SrRuFeB2 (space group I-4m2, tetragonal) by SevenNet-l3i5 (machine-learned potential) -> single-crystal elastic constant C44 28.95 GPa, Hill-averaged Poisson ratio 0.294, polycrystalline longitudinal sound velocity 4.953 km/s, transverse acoustic velocity vT in polycrystalline form 2.674 km/s, Debye temperature from elastic constants 357.6 K